DFT results

Task: estimate the r2SCAN result for InGa5Sb6 (space group R3) (+2% biaxial strain in the (0001) plane, other dimensions held).
Answer: lowest zone-centre optic mode frequency (negative when imaginary) 40.83 cm⁻¹